At the HSE06 level, V2TaO6 in P1 shows a free path beyond which half of the heat is carried at 300 K by the Boltzmann equation in HSE06 of 56.5 nm and a share of the heat-carrying phonons' scattering that is by four-phonon collisions at 300 K by the Boltzmann equation in HSE06 of 2.7 %.
At the HSE06 level, Cu3GeTa2NbO11 in C222_1 shows a free path beyond which half of the heat is carried at 300 K by the Boltzmann equation in HSE06 of 26.3 nm, a mean lattice thermal conductivity with one isotope of each element at 300 K by the Boltzmann equation in HSE06 of 2.10 W/(m K) and a share of the heat-carrying phonons' scattering that is by four-phonon collisions at 300 K by the Boltzmann equation in HSE06 of 26.0 %.
According to HSE06, Pt2CuCaO6 in C2/m has a free path beyond which half of the heat is carried at 300 K by the Boltzmann equation in HSE06 of 64.8 nm and a share of the heat-carrying phonons' scattering that is by four-phonon collisions at 300 K by the Boltzmann equation in HSE06 of 4.8 %.
At the HSE06 level, V3InO8 in P1 shows a free path beyond which half of the heat is carried at 300 K by the Boltzmann equation in HSE06 of 21.7 nm and a share of the heat-carrying phonons' scattering that is by four-phonon collisions at 300 K by the Boltzmann equation in HSE06 of 7.0 %.
At the HSE06 level, ZnCu5O8 in I-4m2 shows a free path beyond which half of the heat is carried at 300 K by the Boltzmann equation in HSE06 of 61.3 nm and a share of the heat-carrying phonons' scattering that is by four-phonon collisions in HSE06 at 300 K of 6 %.
According to HSE06, OsHo3O7 in C222_1 has a free path beyond which half of the heat is carried at 300 K by the Boltzmann equation in HSE06 of 27.9 nm and a share of the heat-carrying phonons' scattering that is by four-phonon collisions at 300 K by the Boltzmann equation in HSE06 of 22.6 %.
According to HSE06, CrF2 (chromium(II) fluoride) in P2_1/c has a free path beyond which half of the heat is carried at 300 K by the Boltzmann equation in HSE06 of 9.1 nm and a share of the heat-carrying phonons' scattering that is by four-phonon collisions at 300 K by the Boltzmann equation in HSE06 of 15.6 %.
At the HSE06 level, CaV2O5 in Pmmn shows a free path beyond which half of the heat is carried at 300 K by the Boltzmann equation in HSE06 of 10.0 nm and a share of the heat-carrying phonons' scattering that is by four-phonon collisions at 300 K by the Boltzmann equation in HSE06 of 8.6 %.
At the HSE06 level, Pt2PdMnO6 in P2/m shows a free path beyond which half of the heat is carried at 300 K by the Boltzmann equation in HSE06 of 140.7 nm and a share of the heat-carrying phonons' scattering that is by four-phonon collisions at 300 K by the Boltzmann equation in HSE06 of 7.4 %.
At the HSE06 level, Ga2ZnIr2RuGe2 in Pnna shows a free path beyond which half of the heat is carried at 300 K by the Boltzmann equation in HSE06 of 34.0 nm and a share of the heat-carrying phonons' scattering that is by four-phonon collisions at 300 K by the Boltzmann equation in HSE06 of 8.9 %.
At the HSE06 level, ScCu3O6 in Cmmm shows a free path beyond which half of the heat is carried at 300 K by the Boltzmann equation in HSE06 of 131.7 nm, a share of the heat-carrying phonons' scattering that is by four-phonon collisions at 300 K by the Boltzmann equation in HSE06 of 11.9 % and a rise in the lattice thermal conductivity in HSE06 at 300 K with one isotope of each element of 0.3 %.
According to HSE06, Ag3CuMg4Sb4 in P-43m has a free path beyond which half of the heat is carried at 300 K by the Boltzmann equation in HSE06 of 25.4 nm and a share of the heat-carrying phonons' scattering that is by four-phonon collisions at 300 K by the Boltzmann equation in HSE06 of 18.2 %.